compound & symmetry & method & volume [Å³/atom] \\
\hline
GdCu2InO4 & P-3m1 & r2SCAN meta-GGA & 14.9 \\
In2Bi & Fmmm & r²SCAN+rVV10 & 28.0 \\